Simulation summary

Q: What does HSE06+D3(BJ) give for BiPTe2S (P2/m)?
A: The ΔEf is -0.1 eV per atom.

Task: estimate the PET-OMAD-S (machine-learned potential) result for MgZn7S7Se (P3m1).
Answer: volume 20 A^3/atom